Computed values

Compound, Symmetry, Functional, C44 [GPa], Poisson's ratio from the Hill-averaged bulk and shear moduli, Longitudinal wave velocity of the polycrystalline aggregate [km/s], Polycrystalline shear wave velocity [km/s], Elastic-constant Debye temperature TD [K]
Sc8Sn4TeSe3, R-3m, PET-OMat-S (machine-learned potential), 50.35, 0.321, 4.292, 2.205, 255.6
FePt9W2, P4/mmm, EAM (force field), 60.75, 0.402, 3.862, 1.561, 212.4